Within transition-state theory on rev-vdW-DF2//r2SCAN+rVV10, the reaction N-H* + Ru(acac)3 → N-Ru(acac)2* + Hacac (Ru(acac)3 = tris(acetylacetonato)ruthenium) on AlN(0001), with NH2 on three in four of the top Al atoms and NH3 on the rest (1.00 nm² cell, gas at 10 Pa) (remark: this method missed its lab check on sticking probabilities; a higher saddle may lie on the way; crowded by its periodic images; the polar slab has an unscreened field) is found to have a log10 of the site-normalized net reaction rate in s⁻¹ at 150 °C, with competing channels neglected of -11.4, a log10 of the site-normalized net reaction rate in s⁻¹ at 250 °C, with competing channels neglected of -10.1, a log10 of the site-normalized net reaction rate in s⁻¹ at 350 °C, with competing channels neglected of -9.3 and a log10 of the site-normalized net reaction rate in s⁻¹ at 450 °C, with competing channels neglected of -8.6.

The reaction Hf(NMe2)4 → C8H23HfN4* + H* (by C-H scission; Hf(NMe2)4 = tetrakis(dimethylamido)hafnium) at a full inhibitor layer of (dimethylamino)trimethylsilane (bound by SiMe3(NMe2) → SiC5H14N* + ½ H2; 2.0 per nm²), less one molecule per cell, on bare Co(0001) surface (supercell area 1.47 nm², p_gas = 10 Pa) was studied in transition-state theory on rev-vdW-DF2//r2SCAN+rVV10 (remark: not checked against measurements; an unconfirmed saddle; assumes that the H is carried off; with estimated vibrations), where its log10 of the site-normalized net reaction rate in s⁻¹ at 150 °C, with competing channels neglected equals -1.4, its log10 of the site-normalized net reaction rate in s⁻¹ at 250 °C, with competing channels neglected equals -2.2 and its log10 of the site-normalized net reaction rate in s⁻¹ at 350 °C, with competing channels neglected equals -2.7.